Computed values

VSc2AsO8 [Amm2], +2.25% (001) biaxial strain, out-of-plane dimension fixed
functional: PBEsol
remark: doubtful: two programs disagree under PBEsol
energy relative to the unstrained cell: 8.516 meV/atom

IrCs2F6 [Fm-3m], under biaxial strain of +2% in the (111) plane
functional: CHGNet 0.3.0 (machine-learned potential)
energy relative to the unstrained cell: 0.801 meV/atom
mean in-plane stress, positive in tension: 0.292 GPa

Ag2SrSeTe [P3m1], under biaxial strain of -3% in the (10-10) plane
functional: rev-vdW-DF2
energy relative to the unstrained cell: 10.33 meV/atom
mean in-plane stress, positive in tension: -2.043 GPa

AlGaScN3 [P3m1], [0001], [11-20] shear strain component = +3.6%
functional: r2SCAN+rVV10
energy relative to the unstrained cell: 5.164 meV/atom
shear stress: 4.713 GPa

Ag2ZnSiO4 [Pc], -0.8% biaxial strain in the (001) plane
functional: PBEsol
energy relative to the unstrained cell: 0.645 meV/atom
mean in-plane stress, positive in tension: -0.868 GPa

Cd2Hg2ZnSe5 [I-4m2], -2% uniaxial strain along [001]
functional: PET-OMAD-S (machine-learned potential)
energy relative to the unstrained cell: 0.877 meV/atom
uniaxial stress, positive in tension: -0.502 GPa

CdNaF3 [R3c], +1% [11-20] uniaxial strain
functional: SevenNet-l3i5 (machine-learned potential)
energy relative to the unstrained cell: 0.249 meV/atom
uniaxial stress, positive in tension: 0.540 GPa

ordered SrAuP0.5As0.5 [P-6m2], +1.2% [11-20] uniaxial strain
functional: MACE-MPA-0 (machine-learned potential)
energy relative to the unstrained cell: 1.028 meV/atom
uniaxial stress, positive in tension: 1.128 GPa

Rh5Ta [Cmmm], +1% (010) biaxial strain, out-of-plane dimension fixed
functional: r2SCAN
remark: doubtful
energy relative to the unstrained cell: 5.428 meV/atom

ordered Ga0.2In0.8As0.4Sb0.6 [I-4m2], +1% [100] uniaxial strain
functional: vdW-DF2
energy relative to the unstrained cell: 0.331 meV/atom
uniaxial stress, positive in tension: 0.375 GPa

CsRbH2 [P4/mmm], +2.4% biaxial strain in the (110) plane, other dimensions held
functional: PBEsol+D3(BJ)
energy relative to the unstrained cell: 3.498 meV/atom
mean in-plane stress, positive in tension: 0.955 GPa

NiV2TiSi2 [R-3m], under biaxial strain of -4.5% in the (0001) plane
functional: PET-OMat-S (machine-learned potential)
energy relative to the unstrained cell: 29.76 meV/atom
mean in-plane stress, positive in tension: -6.566 GPa

D022 TaPd3 [I4/mmm], +0.5% biaxial strain in the (110) plane
functional: EAM (force field)
energy relative to the unstrained cell: 0.811 meV/atom
mean in-plane stress, positive in tension: 1.632 GPa

HfZnCuLiS4 [P222], -1% [010] uniaxial strain
functional: PBEsol
energy relative to the unstrained cell: 0.219 meV/atom
uniaxial stress, positive in tension: -0.320 GPa

Zn2CuCaSe4 [I-42m], +2.4% [110] uniaxial strain
functional: PET-MAD-S 1.6 (machine-learned potential)
energy relative to the unstrained cell: 1.274 meV/atom
uniaxial stress, positive in tension: 0.693 GPa

ordered In0.25Ga0.75P0.25Sb0.75 [Amm2], under biaxial strain of +3% in the (100) plane
functional: r2SCAN
energy relative to the unstrained cell: 17.85 meV/atom
mean in-plane stress, positive in tension: 3.276 GPa

Ca3SiO [Pnma], +1% (010) biaxial strain, out-of-plane dimension fixed
functional: r2SCAN
energy relative to the unstrained cell: 1.849 meV/atom
mean in-plane stress, positive in tension: 1.557 GPa

ordered Cd0.6Hg0.4S0.2Se0.8 [R3m], -1% [0001] uniaxial strain
functional: Stillinger-Weber (force field)
energy relative to the unstrained cell: 0.683 meV/atom
uniaxial stress, positive in tension: -0.799 GPa

Bi4In2CuAu [P3m1], under biaxial strain of +1% in the (0001) plane
functional: PET-OMat-S (machine-learned potential)
energy relative to the unstrained cell: 0.749 meV/atom
mean in-plane stress, positive in tension: 0.434 GPa

ordered Hf0.75Zr0.25Sb0.5As0.5 [P-3m1], +3% (10-10) biaxial strain, out-of-plane dimension fixed
functional: r2SCAN
energy relative to the unstrained cell: 31.59 meV/atom
mean in-plane stress, positive in tension: 7.314 GPa

Ni2CoSe4 [C2/m], under biaxial strain of +0.5% in the (010) plane
functional: MACE-MPA-0 (machine-learned potential)
energy relative to the unstrained cell: 0.328 meV/atom
mean in-plane stress, positive in tension: 0.627 GPa

V2OH2F2 [C2/c], [010], [001] shear strain component = +1.2%
functional: MACE-MPA-0 (machine-learned potential)
energy relative to the unstrained cell: -0.024 meV/atom
shear stress: 0.324 GPa

delafossite CuScO2 [R-3m], under biaxial strain of +4.5% in the (11-20) plane
functional: rigid-ion Morse (force field)
energy relative to the unstrained cell: 55.31 meV/atom
mean in-plane stress, positive in tension: 13.82 GPa

CoTa2 [I4/mcm], +3% [110] uniaxial strain, lateral dimensions fixed
functional: r2SCAN
energy relative to the unstrained cell: 13.58 meV/atom
uniaxial stress, positive in tension: 9.238 GPa

Ti2PdNi3Al2 [P3m1], +2% uniaxial strain along [1-100], other dimensions held
functional: PET-OMAD-S (machine-learned potential)
energy relative to the unstrained cell: 3.978 meV/atom
uniaxial stress, positive in tension: 4.607 GPa

Mg5NiIn [P4/mmm], -0.75% biaxial strain in the (001) plane
functional: PBEsol
remark: doubtful
energy relative to the unstrained cell: 0.484 meV/atom

HgRb2F6 [Fm-3m], +1.6% [001] uniaxial strain, lateral dimensions fixed
functional: PET-OMat-S (machine-learned potential)
energy relative to the unstrained cell: 0.332 meV/atom
uniaxial stress, positive in tension: 0.330 GPa

SC16 GaAs, +2% [110] uniaxial strain
functional: bond-order (force field)
energy relative to the unstrained cell: -46.62 meV/atom
uniaxial stress, positive in tension: 3.340 GPa

SnPbSeTe [P4mm], +3% [001] uniaxial strain, lateral dimensions fixed
functional: PBEsol
remark: doubtful
energy relative to the unstrained cell: 5.534 meV/atom

ordered Ba0.5Sr0.5AgAuSnSe4 [P2], under biaxial strain of -1% in the (001) plane
functional: PET-MAD-S 1.6 (machine-learned potential)
energy relative to the unstrained cell: 0.811 meV/atom
mean in-plane stress, positive in tension: -0.449 GPa

Cu3Au-type Cu3Pt, -3% [110] uniaxial strain
functional: MEAM (force field)
energy relative to the unstrained cell: 5.809 meV/atom
uniaxial stress, positive in tension: -5.208 GPa

PdPt5Ta4 [P4/mmm], +4.5% [100] uniaxial strain
functional: PBEsol
remark: doubtful
energy relative to the unstrained cell: 25.59 meV/atom